| formula | symmetry | case | functional | remark | surface formation energy [J/m^2] |
|---|---|---|---|---|---|
| CsZnAs(010) surface | C2/m | 4.2 Å slab | hybrid DFT (HSE06) | - | 0.4 |
| ScZrRuCo(110) surface | P4mm | 4.5 Å slab | DFT-PBEsol | - | 1.9 |
| SrCuO2 | Cmcm | (100) surface, 5.4 Å film | DFT-PBEsol | - | 1.1 |
| Zr3Pt3ZnAl2(010) surface | Amm2 | 6.1 Å slab | DFT-PBEsol | - | 2.2 |
| holmium arsenate (HoAsO4) | I41/amd | (110) surface, 7.5 Å slab | DFT-PBEsol | - | 0.7 |
| RhAu2Zn3(110) surface | P4/mmm | 6.4 Å slab | DFT (LDA) | doubtful: it includes the strain energy of another functional's geometry | 1.8 |
| TaAu5 | C2/m | (110) surface, 8.3 Å film | r2SCAN+D3(BJ)-ATM | doubtful: it includes the strain energy of another functional's geometry | 1.5 |
| MgBi2O4(010) surface | C2/m | 8.4 Å slab | PBEsol+D3(BJ) | doubtful: it includes the strain energy of another functional's geometry | 1.5 |
| AgCu9(110) surface | P4/mmm | 3.7 Å slab | r2SCAN+D3(BJ)-ATM | doubtful: it includes the strain energy of another functional's geometry | 1.8 |
| AgHg2AlS4(100) surface | I-42m | 14.4 Å slab | DFT-PBEsol | - | 0.4 |
| MnFeAl2(110) surface | Fm-3m | 8.2 Å slab | DFT-PBEsol | - | 2.0 |
| YCo2Zn(11-20) surface | R3m | 6.0 Å slab | hybrid DFT (HSE06) | doubtful: it includes the strain energy of another functional's geometry | 1.4 |